Computed values

| Crystal | Space group | System | experiment | Functional | Remark | Result |
|---|---|---|---|---|---|---|
| orthorhombic SnGeO$_4$ | Cmmm | biaxial ε$_∥$ = +1%, (001) plane | - | TPSS | - | average volume per atom 11.2 Å3/atom |
| In5Cl9 | R-3c | +1.2% biaxial strain in the (0001) plane | - | HSE06 | - | theoretical min. direct gap 3.672 eV |
| trigonal TiSn$_2$S$_3$Se$_3$ | P3m1 | biaxial ε$_∥$ = -2.4%, (0001) plane | - | vdW-DF | - | mean density of states in a window of roughly ±0.2 eV centred on E$_F$ 0.096 states/eV per atom; ΔE vs. the undeformed cell 11.63 meV per atom; ⟨σ$_∥$⟩ (tension positive) -3.074 GPa |
| hexagonal Sr$_3$Ru$_2$MnO$_9$ | P6$_3$mc | - | - | r2SCAN | - | total magnetic moment per atom 0.00 Bohr magnetons per atom |
| tetragonal InGa$_2$AsSb$_2$ | I-4m2 | at the lattice parameters of InGa$_2$PSb$_2$ | - | PBEsol | - | compression modulus 62 GPa |
| orthorhombic BaH$_2$ | Pnma | - | - | r2SCAN | - | energy difference ΔE with respect to the P63/mmc phase -20.45 meV per atom |
| trigonal Sb$_2$PCl | P3m1 | pressurized to 6 GPa | - | PW91 | - | mean density of states in a window of roughly ±0.4 eV centred on E$_F$ 0.317 states/eV per atom |
| wurtzite AlSb | - | - | AlSb (zincblende, F-43m): electronic permittivity = 10.24 (from refractive index) | PBE+D2 | doubtful | average electronic part of the relative permittivity 11.47 |